DFT results

formula	symmetry	system	theory	workfunction [eV]
Zr3NbBi	No. 12	(001) slab, thickness t = 11.0 Å	r2SCAN+SOC	4.1
HfCoSi	P4/nmm	(100) surface, 7.4 Å film	BEEF-vdW	4.3
Nb2Cu	No. 129	(001) slab, thickness t = 9.0 Å	HSE06	3.4
V2MoPd	No. 123	(110) slab, thickness t = 6.5 Å	HSE06	4.5
Ca2MgAg3	No. 164	(10-10) slab, thickness t = 8.7 Å	r²SCAN	3.2
IrSn2	No. 225	(311) slab, thickness t = 3.8 Å	PBEsol	4.2
V3Cu	No. 65	(100) slab, thickness t = 9.2 Å	optPBE-vdW	4.0
Y6P5As	No. 12	(010) slab, thickness t = 11.9 Å	r2SCAN+SOC	3.8
Fe2Ge	No. 139	(101) slab, thickness t = 11.3 Å	r2SCAN+rVV10	3.9
IrRh2CoAl4	No. 166	(10-10) slab, thickness t = 3.6 Å	r²SCAN	4.3
NbRh2Zn	I4/mmm	(100) surface, 6.1 Å film	MVS	4.4
Ti5Ru4Cu	No. 83	(101) slab, thickness t = 11.1 Å	HISS	3.3
EuCdPb	No. 186	(11-20) slab, thickness t = 7.5 Å	HSEsol	3.8
Ag2CuSnSe4	No. 121	(100) slab, thickness t = 14.2 Å	HSE06	5.3
Ni5GeAs2	No. 71	(001) slab, thickness t = 11.2 Å	HISS	5.4
RhCo2	No. 129	(100) slab, thickness t = 5.2 Å	AM05	4.3